Simulation summary

dissociative attachment of a free electron to AlHI (gas phase, products AlH⁻ and I) by B2GP-PLYP-D3(BJ)//ωB97X-D3(BJ) (remark: not checked against measurements) -> thermochemical threshold Eth(0 K) 2.14 eV
dissociative attachment of a free electron to CFClBr2 (gas phase, products CFBr2⁻ and Cl) by r2SCAN-D4//ωB97X-D3(BJ) (remark: not checked against measurements) -> thermochemical threshold Eth(0 K) 0.74 eV
gas-phase dissociative electron attachment e⁻ + Sn(OH)(OiPr) → Sn(OiPr) + OH⁻ by PBE0-D3(BJ)//ωB97X-D3(BJ) (remark: not checked against measurements) -> thermochemical threshold Eth(0 K) 2.39 eV
gas-phase dissociative ionization e⁻ + CdMe → Cd⁺ + CH3 + 2 e⁻ by B2GP-PLYP-D3(BJ)//ωB97X-D3(BJ) (remark: not checked against measurements) -> thermochemical threshold Eth(0 K) 9.20 eV
reaction BBr2I(g) + e⁻ → BBrI⁺(g) + Br⁻(g) + e⁻ by CCSD(T)//ωB97X-D3(BJ) (remark: not checked against measurements) -> thermochemical threshold Eth(0 K) 7.82 eV
gas-phase dissociative ionization e⁻ + Pd(PMe3) → Pd + PMe3⁺ + 2 e⁻ by PBE0-D3(BJ)//ωB97X-D3(BJ) (remark: not checked against measurements) -> thermochemical threshold Eth(0 K) 9.68 eV
CF⁺ + C + 2e⁻ channel in electron ionization of gaseous C2F, parent molecule: fluoroethynyl radical by ωB97M-V//ωB97X-D3(BJ) (remark: not checked against measurements) -> thermochemical threshold Eth(0 K) 14.36 eV
the gas-phase dissociative ionization e⁻ + Hf(MeCp)2Me → Hf(MeCp)Me⁺ + MeCp + 2 e⁻ by ωB97M-V//ωB97X-D3(BJ) (remark: not checked against measurements) -> thermochemical threshold Eth(0 K) 10.65 eV